Computed values

Q: What does r²SCANh give for CaLaMgTaO6 [Pc]?
A: The magnetic moment per atom is 0.00 μB per atom.